Calculated properties

formula, space group, system, functional, remark, result
Ni3 Ti1 Zn2, P4/mmm, -, PBEsol, without LO-TO splitting, ω_max(Γ) 262 cm-1
Ga1 In1 N3 Y1, -, "(100) film, around 11 Å in thickness, indices relative to the ordered structure's axes, outermost N exchanged for P", HSE06, -, conduction band minimum below the vacuum level 5.31 eV
As5 Ga1 In4, I-4, "(100) slab, 14.2 Å thick", HISS, -, valence band maximum below the vacuum level 5.10 eV
Ba2Ca2SbBiS, I4mm, "(100) surface, 7.8 Å film", r²SCAN, -, calculated band gap 0.00 eV
Au1 Ti1 Zr2, P4/mmm, "(110) slab, 6.6 Å thick", vdW-DF, -, electron work function 3.27 eV
Cu2 Ru1 W1, P4/mmm, -, HSE06, -, DOS within ~0.4 eV of EF 0.499 states/eV per atom; GH 63.67 GPa; polycrystalline Young's modulus (Hill) 175.0 GPa; C11 323.7 GPa; C12 284.6 GPa; C13 168.4 GPa
Ge1 O1 Zr3, Cmcm, "(100) slab, 7.0 Å thick", r²SCAN, -, DOS within ~0.2 eV of EF 0.636 states/eV per atom
CuTa2O6, P-1, "(100) surface, 10.9 Å film", r2SCAN+rVV10, not the ground state, magnetization M 0.11 μB per atom
Bi2 Sn1 Zn1, I-42d, "(110) slab, 9.1 Å thick", r²SCAN, -, mean nearest-neighbor separation 2.769 Å; film thickness t from the outermost nuclear positions 7.582 Å; minimum nearest-neighbour distance 2.698 Å
Al4 As3 In1 P2, Imm2, "Cd substitutional on Al (site 1 of 4), sublattice concentration 1/12", mBEEF, doubtful: it includes the strain energy of another functional's geometry, substitution energy 1.97 eV
Al1 Au2 Zn2, -, "(010) film, around 14 Å in thickness, indices relative to the ordered structure's axes, outermost Au exchanged for Cu", WC, "doubtful: the cells may differ in a second way, such as a distortion that only some of them made, so their differences needn't come from the stated change", DOS within ~0.2 eV of EF 0.308 states/eV per atom
MgAl2O4, Cmcm, "Ag substituting for Mg, 1 in 10", DD-r2SCANH, -, calculated energy of the lowest unoccupied state relative to the highest occupied state 4.398 eV; net μ_spin per cell 1 μB; maximum local spin moment 0.546 μB
Co3 Ni6 Pt2 Rh5, Fmm2, -, r2SCAN+rVV10, doubtful: it includes the strain energy of another functional's geometry, formation energy 0.01 eV atom⁻¹
Pt1 Sc6 Sn2, P31m, -, r2SCAN+SOC, -, DOS within ~0.4 eV of EF 1.121 states/eV per atom
Hg1 Se1 Te2 Zn2, Cm, -, PET-MAD-S 1.6+D3(BJ) (machine-learned potential), -, formation energy -0.48 eV atom⁻¹
LaSAt, R-3m, "As substituting for S, 1 in 8", DSH, -, calculated energy of the lowest unoccupied state relative to the highest occupied state 1.655 eV; net μ_spin per cell 1 μB; maximum local spin moment 0.506 μB
In1 Mg2 Pt1 Sr1, I4mm, "(100) slab, 10.9 Å thick", r²SCAN, -, DOS within ~0.2 eV of EF 0.533 states/eV per atom
ilmenite NiTiO3, -, "Ga substitutional on Ti, sublattice concentration 1/8", PBEsol, not the ground state, net μ_spin per cell 15 μB; maximum local spin moment 1.481 μB
Cr2 Ir9 Ni1, P4/mmm, "neutral vacancy on the Cr sublattice, cell size N_atoms = 48", PBEsol, -, DOS within ~0.4 eV of EF 0.992 states/eV per atom; spin polarization around the Fermi energy 4.65 %; maximum local spin moment 0.979 μB
Pt6Zn8Al, R-3, "(10-11) surface, 11.7 Å film", optPBE-vdW, doubtful: it includes the strain energy of another functional's geometry, surface energy σ 1.22 J/m^2
Ag3 Ba1 In4, P4/mmm, -, r2SCAN+SOC, -, DOS within ~0.4 eV of EF 0.415 states/eV per atom
Cd4 S3 Te1, P-4m2, "Sb substitutional on S (site 2 of 2), sublattice concentration 1/12", r2SCAN+D4, doubtful, net μ_spin per cell 0.333 μB; maximum local spin moment 0.135 μB
In1 Ir2 Mg1, Fm-3m, "Ca substitutional on Mg, sublattice concentration 1/8", PET-OMat-S (machine-learned potential), -, substitution energy 0.74 eV
Co1 Ge1 O3, C2/c, "(001) slab, 4.9 Å thick", HSE06, -, maximum local spin moment 2.616 μB
Li1 Na1 Te1, P-62m, "Bi substitutional on Te (next to 6 Li and 3 Na), doped with 11.1% bismuth", r²SCAN, -, lattice parameter a 7.463 Å; lattice parameter c 4.621 Å; mean dopant–neighbour distance over the 9 closest atoms 3.085 Å; change in cell volume per atom 0.709 %
Mo7 W5, C2/m, "(100) slab, 13.3 Å thick", MACE-MPA-0 (machine-learned potential), -, surface energy σ 3.00 J/m^2
I2 O1 Ta1, -, "neutral vacancy on the I sublattice (site 1 of 2) in a sheet, 32-atom supercell, referenced to the pure elements", PBEsol, -, energy of formation 2.73 eV
B1 Mo4 Si1, P4/mcc, "(101) slab, 9.2 Å thick", optB88-vdW, -, electron work function 4.19 eV
HfTi4S10, P-3m1, "neutral S vacancy (site 5 of 5), 45-atom cell", HSE06+D3(BJ), -, calculated width of the largest electronic gap close to EF 0.480 eV; calculated energy of the lowest unoccupied state relative to the highest occupied state 0.045 eV
Fe2NiB2, P4/mbm, "Al substituting for Fe, 1 in 16", HSE06, -, DOS within ~0.4 eV of EF 0.229 states/eV per atom; spin polarization around the Fermi energy -28.48 %; net μ_spin per cell 41.3 μB; maximum local spin moment 2.725 μB
Hg1 Mg1 S4 Zn2, Cm, -, HSE06, -, "GH 24.76 GPa; polycrystalline Young's modulus (Hill) 65.94 GPa; Poisson's ratio νH in the Hill approximation 0.332; speed of sound (longitudinal, polycrystalline) 4.645 km s⁻¹; aggregate shear-wave velocity VS 2.332 km s⁻¹; Debye temperature from elastic wave velocities 277.6 K"
γ-PdCl2, P21/c, "sheet, 4 layers", HSE06, -, calculated smallest direct gap 2.384 eV; reciprocal of the direction-averaged inverse hole effective mass 1.303 m₀